CuZr2 [I4/mmm], r2SCAN structure; DFT-PBEsol (remark: the lattice has imaginary phonons at 295 K in one or more functionals); mean Fermi velocity 4.80 ×10⁵ m/s
Cu atom inserted into amorphous TiSi2O6, charge +1, Fermi level at mid-gap, mean over cells' lowest sites; DD-PBE0 on r2SCAN geometries (remark: not checked against measurements; a learned potential made the glass); solution energy (against a free Cu atom) -3.36 eV